DFT results

When the potassium copper fluoride K₂CuF₈ [C2/m, no. 12] is calculated with r2SCAN meta-GGA, the net magnetic moment μ is 0.1 μB per atom.
We ran r2SCAN meta-GGA on intermetallic Mg₈NiAu₂ [C2/m, no. 12] and found that its average Bader volume of Mg is 7.6 Å^3, its average Bader volume of Ni is 49.9 Å^3 and its average Bader volume of Au is 48.5 Å^3.
When the manganese vanadium oxide Mn₅V₄O₁₂ [C2/c, no. 15] is calculated with r2SCAN+U shifted to the HSE06 gap, the calculated optical absorption onset relative to Eg is 0.01 eV, the lowest photon energy with direct absorption coefficient α_dir ≥ 10 μm⁻¹ is 2.12 eV, the α_dir(589 nm) is 8.3 per μm and the ideal solar cell efficiency η (thickness L = 0.5 μm, direct absorption) is 23.4 %.
When the yttrium titanium germanide YTiGe [I4/mmm, no. 139] is calculated with r2SCAN meta-GGA, the unscreened Drude ħω_p is 2.62 eV, the minimum Drude plasma frequency over polarization directions is 1.84 eV, the ħω of the lowest plasmon is 15.50 eV, the αs (opaque sample) is 53 %, the luminous transmittance of a 10 nm thick film is 26 % and the bandwidth of hyperbolic dispersion is 0.00 eV.
We ran r2SCAN meta-GGA on intermetallic Sr₂Pd₄AgIn₃ [P-4m2, no. 115] and found that its first-neighbor distance r(Pd–In) is 2.63 Å, its first-neighbor distance r(Pd–Ag) is 2.73 Å and its first-neighbor distance r(Sr–Pd) is 3.50 Å.
We ran r2SCAN+U+rVV10 on Cs2SrMnBr6 [P-3m1] and found that its V/N is 37 Å³/atom.
We ran r2SCAN+rVV10 on the Mössbauer hyperfine parameters of 121Sb in francium copper antimonide Fr₂CuSb [Cmcm, no. 63] and found that its δ(Sb) relative to InSb is 1.17 mm/s, its eQV_zz(Sb) is 0.50 mm/s, its zz component of the Sb electric-field-gradient tensor in its principal axis system is -1.14 ×10²¹ V/m² and its Sb quadrupolar asymmetry parameter ηQ is 0.16.
We ran HSE06 hybrid DFT on Li₁₀N₃At [P-6m2, no. 187] and found that its calculated smallest direct gap is 2.61 eV, its calculated band gap with SOC is 2.36 eV and its calculated smallest same-k valence-to-conduction gap with SOC is 2.42 eV.